| Compound | Case | Functional | Remark | Principal ⁹¹Zr hyperfine value (smallest in size) [MHz] | Principal ⁹¹Zr hyperfine value (middle in size) [MHz] | Principal ⁹¹Zr hyperfine value (largest in size) [MHz] |
|---|---|---|---|---|---|---|
| monoclinic ZrO₂ | O vacancy adjacent to a Nb-on-Zr substitution, charge -2, spin 1/2, on the O site with 4 Zr at a mean 2.21 Å, about C1 symmetry, nucleus: Zr with 6 O at 2.02 to 2.35 Å, 3.13 Å from the atom with the most spin | hybrid DFT (HSE06) | hardly checked against measurements for such a metal; the isotropic part is numerically unsure by about 3 MHz; the isotropic part lacks core polarization | 6.18 | 8.38 | 10.1 |